According to PBE0-D3(BJ), the gas-phase reaction ZnH(CF3) → Zn(CF3) + H has an interatomic distance from zinc to the hydrogen atom of the leaving ligand in the reactant of 1.513 Å, a sum of Wiberg-Mayer bond orders to the leaving ligand of 0.58, a relaxed force constant (1/compliance constant) of the scissile bond of 233 N/m, a Bader fragment charge of the leaving ligand before dissociation of -0.32 e and an unrelaxed electronic dissociation energy of 330 kJ/mol. At the PBE0-D3(BJ) level, the gas-phase reaction ZnHI → ZnI + H shows an interatomic distance from zinc to the hydrogen atom of the leaving ligand in the reactant of 1.514 Å, a sum of Wiberg-Mayer bond orders to the leaving ligand of 0.61, a relaxed force constant (1/compliance constant) of the scissile bond of 232 N/m, a Bader fragment charge of the leaving ligand before dissociation of -0.30 e and an unrelaxed electronic dissociation energy of 321 kJ/mol.